1. ReO2 (space group P4_2/mnm): r²SCAN E_f -1.50 eV per atom [observed: ReO2 (phase not stated): formation enthalpy -451.76 kJ/mol (298 K)]
2. LaBe2H7 (space group P2_1): GGA-PBEsol E_f -0.26 eV per atom
3. Na2Mn5Cl12 (space group Pm): r2SCAN+U+rVV10 E_f -1.71 eV per atom
4. Ba3In2P4 (space group C2/c): r2SCAN+rVV10 E_f -1.03 eV per atom
5. Mn3F8 (space group P-1): r²SCAN E_f -2.84 eV per atom
6. PNH3Cl3 (space group Pmn2_1): r2SCAN+D4 E_f -0.64 eV per atom
7. As2Se2S (space group Cmc2_1): HSE06+D3 E_f -0.09 eV per atom
8. CuPtSbSe3 (space group P2_1): r²SCAN E_f -0.28 eV per atom